DFT results

compound, symmetry, case, functional, result, measured
TaRhTe2S2, -, 2D sheet, PBE, energy of mixing from TaRhTe4 and TaRhS4 as such sheets -46.42 meV/atom, -
fluorite-type PtGa2(110) surface, -, thickness t = 8.4 Å, PBEsol, calculated band gap 0.0 eV, "bulk PtGa2 (CaF2 type, Fm-3m): band gap 0 eV (a metal, no gap)"
In7PAs6, R3, "neutral As vacancy (site 2 of 2), 28-atom cell", r2SCAN, mean outward shift of the defect site's first shell of neighbours -0.215 Å; largest shift of a host atom 0.715 Å, -
ordered Ge0.6Si0.4, "Cm, no. 8", "Sb_Ge center (site 6 of 6), on 1 of 18 sublattice sites", PBE, calculated widest gap near the Fermi level 0.298 eV; calculated gap between filled and empty levels 0.000 eV, "Ge0.6Si0.4 (alloy, amorphous): optical gap 1.41 eV (film, hydrogenated alloy)"